Calculations on LaAuSb [P63mc, No. 186] with MACE-MPA-0 (machine-learned potential) yield an E_f of -0.93 eV per atom.

With rVV10, we obtain for CdI2-type SiS2 (+1% axial strain along [11-20] at fixed cross-section) an energy difference ΔE with respect to the unstrained lattice of 1.052 meV/atom and a σ (uniaxial, tension positive) of 1.778 GPa.

Calculations on LiFeF4 [Cmmm, No. 65] ([100] axis strained uniaxially by +1.6%) with DFT-HSE06 yield a magnetic moment per atom of 0.00 Bohr magnetons per atom.

With DFT-r2SCAN, we obtain for wurtzite BeS ((11-20)-plane biaxial strain: +0.75%) a lattice parameter a of 3.453 Å, a lattice constant c of 5.709 Å, a crystallographic density D_x of 2.326 g cm⁻³, a mean NN distance of 2.113 Å, a shortest Be nearest-neighbour distance of 2.113 Å and a maximum distance from Be to its first-shell neighbors of 2.133 Å. In experiments on unstrained BeS (cubic, F-43m), the density is 2.37 g/cm³ (theoretical density).

With optPBE-vdW, we obtain for Y2PtAg [Fm-3m, No. 225] an elastic stiffness constant C44 of 32.76 GPa, an isotropic Poisson ratio (VRH) of 0.343, a longitudinal wave velocity of the polycrystalline aggregate of 3.865 km s⁻¹, a transverse sound velocity v_t of the polycrystalline aggregate of 1.890 km s⁻¹ and a Debye temperature (elastic) of 223.5 K.

Calculations on Sn2PbTe3 [P6322, No. 182] with PET-OMat-S (machine-learned potential) yield an ω_max(Γ) of the simulation cell of 116.2 cm^-1.

Calculations on 27R-SiC ([1-100] axis strained uniaxially by +1.5%) with GW (G0W0@r²SCAN) yield a calculated minimum direct band gap of 4.117 eV. In the lab, unstrained SiC (cubic, F-43m) shows a smallest direct gap of 6.0 eV (300 K).

With DFT-HSE06, we obtain for ordered Ta0.25Nb0.75NiGa [P-43m, No. 215] a calculated energy gap of 0.22 eV.

With BLYP, we obtain for CrCoSe2 [P-31m, No. 162] (remark: doubtful: it includes the strain energy of another functional's geometry) an E_f of -0.09 eV per atom.

With HISS, we obtain for Rb2AuCuSe2 [C2/m] (-2% uniaxial strain along [001]) a calculated minimum direct band gap of 2.610 eV.

With optB88-vdW, we obtain for Sc2Sn [P63/mmc, No. 194] an E_f of -0.58 eV per atom.

With DFT-PBEsol, we obtain for Ti4MoCu3 [P4/mmm, No. 123] an E_f of -0.09 eV per atom.

With DFT-r2SCAN, we obtain for ordered ScZr0.25Ti0.75In [C2/m, No. 12] a magnetic moment per atom of 0.66 Bohr magnetons per atom.

Calculations on LaPtAlSi2 [I4mm, No. 107] with DFT-r2SCAN yield an atomic volume of 19.1 Å3/atom.

With DFT-r2SCAN, we obtain for BaGeO3 [P212121] an E_f of -2.49 eV per atom.

Calculations on ordered Zn0.6Hg0.4Te [R3m, No. 160] (at the lattice parameters of Cd3Hg2Te5) with DFT-r2SCAN (remark: without LO-TO splitting) yield an ω_max(Γ) of 165 cm^-1.

Calculations on In2PdNi [P4/mmm, No. 123] (at the lattice parameters of Mg2PdNi) with DFT-PBEsol yield a DOS within ~0.2 eV of E_F of 0.389 states/eV per atom, an average Fermi velocity of 8.037 10⁵ m/s and a highest spin magnetic moment among all atomic sites of 0.000 Bohr magnetons.

Calculations on VRu2Zn [P4/mmm] with SCAN+rVV10 yield an atomic volume of 13.1 Å3/atom.

Calculations on Nb4TaCN4 [P-6m2, No. 187] with rev-vdW-DF2 yield a DOS within ~0.2 eV of E_F of 0.323 states/eV per atom.

With SevenNet-l3i5+D3(BJ) (machine-learned potential), we obtain for ordered Mg0.5Cd0.25Hg0.25Te [P3m1, No. 156] ((0001) plane strained biaxially by +2%, remaining dimensions unchanged) an energy difference ΔE with respect to the unstrained lattice of 6.674 meV/atom and a mean in-plane stress σ_∥ (positive = tensile) of 1.500 GPa.

Calculations on Zr2PdGa [P4/mmm, No. 123] with SevenNet-l3i5 (machine-learned potential) (remark: doubtful: it relaxed to a cell whose proportions differ from the given one's by over 8%) yield an elastic stiffness constant C44 of 31.31 GPa, an isotropic Poisson ratio (VRH) of 0.428, a longitudinal wave velocity of the polycrystalline aggregate of 4.333 km s⁻¹, a transverse sound velocity v_t of the polycrystalline aggregate of 1.540 km s⁻¹ and a Debye temperature (elastic) of 195.8 K.

With DFT-r2SCAN, we obtain for HfV2N [P4/nmm, No. 129] a calculated energy gap of 0.00 eV.

Calculations on Ba3As2P4N8O6 [P-1, No. 2] ([001] axis strained uniaxially by -1.2%) with DFT-r2SCAN yield an atomic volume of 13.6 Å3/atom.

Calculations on CaNi2Si [P63/mmc] with DFT-r2SCAN yield a DOS within ~0.2 eV of E_F of 0.528 states/eV per atom.